Simulation summary

an α-In2Se3-type monolayer of In2S3 in its polar form, the polar form is taken with its fourfold metal below and sixfold above, in an applied vertical field D/ε0, positive upward, atoms held fixed, steps are vacuum above minus below, without the applied field's own drop / HSE06 on r2SCAN+rVV10 geometries (remark: not checked against measurements) / potential step ΔV under a vertical field of -2 V/nm -3213.3 mV / potential step ΔV under a vertical field of 0 V/nm -1691.3 mV / potential step ΔV under a vertical field of 2 V/nm -167.2 mV
anti-aligned SnS2 bilayer in the AbC AcB registry, sites lettered from the bottom, anions in capitals, in an applied vertical field D/ε0, positive upward, atoms held fixed, steps are vacuum above minus below, without the applied field's own drop / r2SCAN+rVV10 (remark: not checked against measurements) / potential step ΔV under a vertical field of -2 V/nm -1895.8 mV / potential step ΔV under a vertical field of -1 V/nm -944.1 mV / potential step ΔV under a vertical field of -0.4 V/nm -373.5 mV / potential step ΔV under a vertical field of 0 V/nm 7.2 mV / potential step ΔV under a vertical field of 0.4 V/nm 387.8 mV / potential step ΔV under a vertical field of 1 V/nm 958.5 mV
a parallel bilayer of WSe2 in AbA BcB stacking, sites lettered from the bottom, anions in capitals, in an applied vertical field D/ε0, positive upward, atoms held fixed, steps are vacuum above minus below, without the applied field's own drop / DFT-LDA (remark: not checked against measurements) / potential step ΔV under a vertical field of -2 V/nm -2311.9 mV / potential step ΔV under a vertical field of -1 V/nm -1189.2 mV / potential step ΔV under a vertical field of -0.4 V/nm -515.8 mV / potential step ΔV under a vertical field of 0 V/nm -66.7 mV / potential step ΔV under a vertical field of 0.4 V/nm 382.4 mV / potential step ΔV under a vertical field of 1 V/nm 1055.7 mV
SeMoS/SMoSe bilayer of Janus MoSSe in the AbA BcB configuration, sites lettered from the bottom, anions in capitals, in an applied vertical field D/ε0, positive upward, atoms held fixed, steps are vacuum above minus below, without the applied field's own drop / r2SCAN+rVV10 (remark: not checked against measurements) / potential step ΔV under a vertical field of -2 V/nm -2206.5 mV / potential step ΔV under a vertical field of -1 V/nm -1136.2 mV / potential step ΔV under a vertical field of -0.4 V/nm -494.2 mV / potential step ΔV under a vertical field of 0 V/nm -66.1 mV / potential step ΔV under a vertical field of 0.4 V/nm 362.0 mV / potential step ΔV under a vertical field of 1 V/nm 1003.9 mV
SWSe/SeWS bilayer of Janus WSSe in the AbA BcB configuration, sites lettered from the bottom, anions in capitals, in an applied vertical field D/ε0, positive upward, atoms held fixed, steps are vacuum above minus below, without the applied field's own drop / rev-vdW-DF2 (remark: not checked against measurements) / potential step ΔV under a vertical field of -2 V/nm -2208.0 mV / potential step ΔV under a vertical field of -1 V/nm -1123.4 mV / potential step ΔV under a vertical field of -0.4 V/nm -473.6 mV / potential step ΔV under a vertical field of 0 V/nm -39.2 mV / potential step ΔV under a vertical field of 0.4 V/nm 394.5 mV / potential step ΔV under a vertical field of 1 V/nm 1044.9 mV
double-layer MoSi2N4 with no interlayer rotation and AbBcBbA BcCaCcB stacking order, sites lettered from the bottom, anions in capitals, in an applied vertical field D/ε0, positive upward, atoms held fixed, steps are vacuum above minus below, without the applied field's own drop / DFT-LDA (remark: not checked against measurements) / potential step ΔV under a vertical field of -2 V/nm -2964.1 mV / potential step ΔV under a vertical field of -1 V/nm -1414.1 mV / potential step ΔV under a vertical field of -0.4 V/nm -484.2 mV / potential step ΔV under a vertical field of 0 V/nm 135.8 mV / potential step ΔV under a vertical field of 0.4 V/nm 755.8 mV / potential step ΔV under a vertical field of 1 V/nm 1686.0 mV
3-layer stack of H-MoTe2 in AbA BcB CaC stacking, sites lettered from the bottom, anions in capitals, in an applied vertical field D/ε0, positive upward, atoms held fixed, steps are vacuum above minus below, without the applied field's own drop / r2SCAN+rVV10 (remark: not checked against measurements) / potential step ΔV under a vertical field of -2 V/nm -3882.6 mV / potential step ΔV under a vertical field of -1 V/nm -1993.1 mV / potential step ΔV under a vertical field of -0.4 V/nm -860.3 mV / potential step ΔV under a vertical field of 0 V/nm -105.0 mV / potential step ΔV under a vertical field of 0.4 V/nm 650.4 mV / potential step ΔV under a vertical field of 1 V/nm 1783.0 mV
4-layer stack of InSe in AbbA BccB CaaC AbbA stacking, sites lettered from the bottom, anions in capitals, in an applied vertical field D/ε0, positive upward, atoms held fixed, steps are vacuum above minus below, without the applied field's own drop / rev-vdW-DF2 (remark: not checked against measurements) / potential step ΔV under a vertical field of -2 V/nm -6033.4 mV / potential step ΔV under a vertical field of -1 V/nm -3022.4 mV / potential step ΔV under a vertical field of -0.4 V/nm -1221.2 mV / potential step ΔV under a vertical field of 0 V/nm -20.2 mV / potential step ΔV under a vertical field of 0.4 V/nm 1180.8 mV / potential step ΔV under a vertical field of 1 V/nm 2982.8 mV
a parallel bilayer of WS2 on MoS2 in AbA CaC stacking, sites lettered from the bottom, anions in capitals, strained to a common lattice, in an applied vertical field D/ε0, positive upward, atoms held fixed, steps are vacuum above minus below, without the applied field's own drop / r2SCAN+rVV10 (remark: not checked against measurements) / potential step ΔV under a vertical field of -2 V/nm -1954.4 mV / potential step ΔV under a vertical field of -1 V/nm -934.5 mV / potential step ΔV under a vertical field of -0.4 V/nm -322.5 mV / potential step ΔV under a vertical field of 0 V/nm 85.5 mV / potential step ΔV under a vertical field of 0.4 V/nm 493.4 mV / potential step ΔV under a vertical field of 1 V/nm 1105.7 mV
3-layer MoSe2 slab with the stacking sequence AbA-CaC-AbA, sites lettered from the bottom, anions in capitals, in an applied vertical field D/ε0, positive upward, atoms held fixed, steps are vacuum above minus below, without the applied field's own drop / r2SCAN+rVV10 (remark: not checked against measurements) / potential step ΔV under a vertical field of -2 V/nm -3347.3 mV / potential step ΔV under a vertical field of -1 V/nm -1673.5 mV / potential step ΔV under a vertical field of -0.4 V/nm -669.4 mV / potential step ΔV under a vertical field of 0 V/nm 0.0 mV / potential step ΔV under a vertical field of 0.4 V/nm 669.4 mV / potential step ΔV under a vertical field of 1 V/nm 1673.5 mV
vertical heterojunction of single-layer MoSe2 over single-layer WSe2 in parallel AbA CaC stacking, sites lettered from the bottom, anions in capitals, strained to a common lattice, in an applied vertical field D/ε0, positive upward, atoms held fixed, steps are vacuum above minus below, without the applied field's own drop / r2SCAN+rVV10 (remark: not checked against measurements) / potential step ΔV under a vertical field of -2 V/nm -2207.9 mV / potential step ΔV under a vertical field of -1 V/nm -1097.3 mV / potential step ΔV under a vertical field of -0.4 V/nm -431.1 mV / potential step ΔV under a vertical field of 0 V/nm 12.8 mV / potential step ΔV under a vertical field of 0.4 V/nm 456.7 mV / potential step ΔV under a vertical field of 1 V/nm 1122.6 mV
CuInP2S6-type monolayer of CuInP2Se6 in its polar form, the polar form is taken with its dipole pointing up, in an applied vertical field D/ε0, positive upward, atoms held fixed, steps are vacuum above minus below, without the applied field's own drop / DFT-LDA (remark: not checked against measurements) / potential step ΔV under a vertical field of -2 V/nm -799.1 mV / potential step ΔV under a vertical field of -1 V/nm -243.5 mV / potential step ΔV under a vertical field of -0.4 V/nm 89.9 mV / potential step ΔV under a vertical field of 0 V/nm 312.1 mV / potential step ΔV under a vertical field of 0.4 V/nm 534.3 mV / potential step ΔV under a vertical field of 1 V/nm 867.6 mV